AlF2I adsorbed on Al-terminated Ni2Al3(10-11) / detailed balance with unit sticking on rev-vdW-DF2 (remark: this method missed its lab check on binding energies) / log10 of the desorption rate constant in s⁻¹ (200 °C): -10.9 / log10 of the desorption rate constant in s⁻¹ (300 °C): -6.1 / log10 of the desorption rate constant in s⁻¹ (400 °C): -2.7
Al(CH3CH(CH2)CH3)2Cl adsorbed on Al-terminated NiAl(100) / detailed balance with unit sticking on optB88-vdW//rev-vdW-DF2 (remark: the same calculation in rev-vdW-DF2 missed its lab check on binding energies) / log10 of the desorption rate constant in s⁻¹ (200 °C): -7.1 / log10 of the desorption rate constant in s⁻¹ (300 °C): -2.6 / log10 of the desorption rate constant in s⁻¹ (400 °C): 0.5
Al(C$_2$H$_5$)Cl$_2$ adsorbed on Al-terminated D023-ZrAl$_3$(110) / detailed balance with unit sticking on r²SCAN+rVV10//rev-vdW-DF2 (remark: the same calculation in rev-vdW-DF2 missed its lab check on binding energies) / log10 of the desorption rate constant in s⁻¹ (200 °C): -4.2 / log10 of the desorption rate constant in s⁻¹ (300 °C): -0.4 / log10 of the desorption rate constant in s⁻¹ (400 °C): 2.2